Sr2PdSn6 in Cmce; DFT-PBEsol; theoretical band gap: 0.00 eV
cuprite Cu₂O(111) covered by tetragonal Rb₂CaH₄(001), coincidence cell 2; r2SCAN+rVV10; work of separation: 0.969 J/m²; shortest distance across: 1.53 Å; interface dipole: -3.79 eV
Ag2SiO3 in P212121; DFT (r2SCAN); mass that the first step takes up as Ni: 6.0 %
BaNpO3 in Pm-3m; DFT (r2SCAN); mass that the first step takes up as Mg: 17.3 %